According to DFT-PBEsol, LaNbO4 (Pmc21) has a hole mass (harmonic mean over directions) of 1.298 m_e. According to DFT-PBE, ordered Ge₀.₅Si₀.₅O₂ (Cm) (-2% (100) biaxial strain) (remark: doubtful) has a hole mass (harmonic mean over directions) of 4.546 m_e. At the PW91 level, LiZnAlF₆ (P312) shows a hole mass (harmonic mean over directions) of 2.342 m_e, a shear modulus (Hill average) of 41.24 GPa, a Young's modulus (Hill average) of 106.5 GPa, an elastic constant C11 of 139.4 GPa and an elastic constant C12 of 56.21 GPa. At the SCAN level, HfO₂ (P4₂/nmc) (-0.5% (001) biaxial strain) (remark: doubtful) shows a hole mass (harmonic mean over directions) of 1.242 m_e.